Calculations on the recoil ejection of F from the surface of rearranged form of fluorinated β-Ga2O3(010), with terminal F and bridging F (single trajectory, 6.078 eV given to the F on top of the slab (1 F-Ga bond to the surface), directed 25° off the outward normal along a random unobstructed azimuth, 1.37 nm² lateral cell, 0 K) with r2SCAN molecular dynamics yield a magnetization integrated over the atomic spheres of the F at 8.54 fs of 0.00 μ_B, a magnetization integrated over the atomic spheres of the F at 17.94 fs of 0.00 μ_B, a magnetization integrated over the atomic spheres of the F at 35.38 fs of 0.60 μ_B and a magnetization integrated over the atomic spheres of the F at 58.34 fs of 0.73 μ_B.